Calculated properties

We ran DFT (r2SCAN) on NiLaCa in Cmcm and found that its intrinsic (phonon-limited) resistivity along the easy transport direction at room temperature is 43.78 μΩ-cm.
We ran DFT-PBEsol on BaIn2 in Imma and found that its intrinsic (phonon-limited) resistivity along the easy transport direction at room temperature is 24.80 μΩ-cm, its ratio of the largest to the smallest principal resistivity is 2.19, its ρ$_{ph}$(77 K) from Ziman's resistivity formula is 7.86 μΩ-cm, its temperature coefficient of resistivity (TCR) due to electron-phonon scattering at room temperature is 0.343 % per K, its τ$_{Drude}$(300 K) is 21.8 fs and its PBEsol plasma energy is 2.47 eV.